| formula | case | functional | remark | ¹⁷O quadrupolar coupling constant C_Q [MHz] |
|---|---|---|---|---|
| amorphous ternary oxide containing gallium and zinc in a mole ratio of 1 to 2 | O atom (bonded to 4 Zn; 3.63 Å from the defect) at an O vacancy holding two H (charge +2; as one H on metal and a hydroxyl; the missing O was bonded to 4 Zn; nearest metals Zn at 1.8 Å, Zn at 1.9 Å, Zn at 2.1 Å, Zn at 2.4 Å and Zn at 3.4 Å) | LAK on r²SCAN geometries | such values missed their lab check; a learned potential made the glass | 2.02 |